| Compound | System | Functional | Remark | Result |
|---|---|---|---|---|
| the aqueous equilibrium [Si(OH)4] + C9H7NO ⇌ [Si(C9H6NO)(OH)3] + H2O | ligand, in any protonation state: 8-hydroxyquinolinate | ωB97M-V/SMD//B3LYP-D4 with 12 explicit outer waters | not checked against measurements, and ωB97M-V/SMD's mean absolute error on binding constants is 1.8 log units | log10 of the equilibrium constant at 25 °C -2.2; standard Gibbs energy of reaction at 25 °C 12.3 kJ/mol |
| [SiO₂(OH)₂]2- + C₂H₆O₂ = [SiO₂(C₂H₅O₂)(OH)]2- + H₂O (aqueous) | ligand, in any protonation state: ethylene glycol | ωB97M-V/C-PCM//B3LYP-D4 with no outer waters | not checked against measurements, and ωB97M-V/SMD's mean absolute error on binding constants is 8.1 log units | log10 of the equilibrium constant at 25 °C 3.6 |